NH3 adsorbed on chlorinated α-Al2O3(0001), with 5.1 terminal Cl and 5.1 bridging OH per nm², molecular adsorption, coverage 0.73 nm⁻² by r2SCAN+rVV10 (remark: not checked against measurements; at best metastable, as a reacted form is lower in r2SCAN+rVV10) → E_ads (negative for stable adsorption) -1.03 eV
HfCp2Cl2 adsorbed on TiN(111), with a full layer of O in the places of the next N, and H on one O in three, coverage 1.08 per nm², intact by rev-vdW-DF2 (remark: not checked against measurements; an idealized termination) → E_ads (negative for stable adsorption) -0.94 eV
atomic H adsorbed on β-Si3N4(0001) with 6.0 Si-H and 6.0 NH per nm², 0.67/nm² coverage by rev-vdW-DF2//r2SCAN+rVV10 (remark: not checked against measurements) → E_ads (negative for stable adsorption) -0.15 eV, adsorption energy using one-half the total energy of free H2 as the zero 2.28 eV
EtSH adsorbed on Si(100)-(2×1), with one NH2 and one H on each dimer, and every NH2 on the same side of the row, molecular adsorption, coverage 0.85 nm⁻² by RPBE-D3//r2SCAN+rVV10 (remark: not checked against measurements) → E_ads (negative for stable adsorption) -0.38 eV
HN(CH3)2/Mo(321) by rev-vdW-DF2 (remark: this method missed its lab check) → adsorption energy (negative values indicate binding) -1.43 eV, E_form (ref. CH4(g), NH3(g), H2(g)) 0.46 eV
tricarbonyl(1,3-cyclohexadiene)ruthenium adsorbed on amorphous SiO2 with 4.1 Si-CH3 per nm², molecular adsorption, coverage 0.69 nm⁻² by ωB97M-V//r2SCAN+rVV10 (remark: not checked against measurements; one small patch, and a learned potential made the glass) → E_ads (negative for stable adsorption) -0.65 eV
atomic F adsorbed on hydroxylated monoclinic HfO2(-111), with 2.3 terminal OH, 2.3 bridging OH and 2.3 H2O per nm², 0.76/nm² coverage by RPBE-D3//r2SCAN+rVV10 (remark: not checked against measurements) → E_ads (negative for stable adsorption) -2.52 eV, adsorption energy using one-half the total energy of free F2 as the zero -1.54 eV
N2H4* on NH-precovered Ru(0001), 9.8 NH nm⁻², supercell area of 1.02 nm² by optB88-vdW//rev-vdW-DF2 (remark: the same calculation in rev-vdW-DF2 missed its lab check on clean surfaces; the layer rearranges into a higher form than its reference, and a lower one may exist) → adsorption energy (negative values indicate binding) -0.76 eV, coverage-induced change in adsorption energy from the clean surface (positive if weaker) 0.92 eV
F2 adsorbed on bare anatase TiO2(101), coverage 0.86 per nm², intact by HSE06-D3//r2SCAN+rVV10 (remark: not checked against measurements; at best metastable, as a reacted form is lower in r2SCAN+rVV10) → E_ads (negative for stable adsorption) -0.04 eV
NH3 adsorbed at the bare (111) facet of Cu2O, molecular adsorption, coverage 0.81 nm⁻² by HSE06-D3//r2SCAN+rVV10 → E_ads (negative for stable adsorption) -1.69 eV